formula	symmetry	case	functional	remark	result
orthorhombic Al$_{8}$CuRu$_{3}$(010) slab	Immm, #71	4.2 Å film	r²SCAN+SOC	-	work function 3.70 eV
monoclinic F6Na3Sc	P21/c, no. 14	(001)-oriented surface, 16.2 Å thick layer	GGA-PBEsol	-	conduction band minimum below the vacuum level 1.11 eV
trigonal TlSbTeO$_{6}$	P312, #149	-	GGA-PBEsol	-	hole conductivity effective mass (directional harmonic mean) 0.775 m₀; Hill-averaged shear modulus G$_{H}$ 25.12 GPa; polycrystalline Young's modulus (Hill) 65.78 GPa; elastic stiffness c11 167.7 GPa; elastic stiffness c12 85.35 GPa
M'-type TaGdO$_{4}$	-	-	r²SCAN	-	largest local magnetic moment (spin contribution) 6.751 μ_B
tetragonal Cu$_{2}$AuGeTe$_{4}$	I$\bar{4}$2m, #121	neutral copper vacancy (VCu), 32-atom cell, from the pure elements	LDA	doubtful: it includes the strain energy of another functional's geometry	E$_{f}$ 0.82 eV
rhombohedral V$_{3}$ZrC$_{4}$	R$\bar{3}$m, #166	-	HSE06	-	calculated band gap 0.00 eV
cubic AlMoSr$_{2}$O$_{6}$	Fm$\bar{3}$m, #225	neutral strontium vacancy (VSr), 40-atom cell	TM	-	density of electronic states g(E) within roughly 0.4 eV on either side of the Fermi level 0.293 states/eV per atom; spin polarization near E$_{F}$ 50.43 %; net spin magnetization integrated over the cell 1.971 μ_B; largest local magnetic moment (spin contribution) 0.421 μ_B
tetragonal AgScLa$_{2}$	P4mm, #99	neutral scandium antisite on the silver site (ScAg), 32-atom cell	r²SCAN+SOC	-	density of electronic states g(E) within roughly 0.4 eV on either side of the Fermi level 1.368 states/eV per atom